{"formula": "α-quartz SiO2(0001) with 9.7 geminal silanols per nm²", "case": "band of the bend of OH bonded to Si (the higher in wavenumber of 2 such; 7 modes per cell), 1.4 nm² cell", "xc": "DFT (PBEsol)", "remark": "not checked against measurements; rough, from few k-points", "in-plane IR intensity per cell (x + y) [km/mol]": 1000}
{"formula": "reduced-density amorphous InGaZnO₄ (ρ = 4.75 g cm⁻³)", "case": "O atom (bonded to 1 In and 2 Ga; 3.22 Å from the defect) at an O vacancy (charge +2; the missing O was bonded to 2 In and 1 Ga; nearest metals In at 1.9 Å, In at 2.5 Å, Ga at 2.7 Å, Ga at 3.4 Å and In at 3.8 Å)", "xc": "r2SCAN meta-GGA", "remark": "such values missed their lab check; a learned potential made the glass", "¹⁷O quadrupolar coupling constant C_Q [MHz]": 5.33, "quadrupole asymmetry parameter η": 0.53}